Calculated properties

Q: What does derived from AFQMC on cohesion (with the RPA's size correction) give for PbSnMoO6 (P3, No. 143)?
A: The electron correlation contribution to the cohesive energy is 2.83 eV atom⁻¹.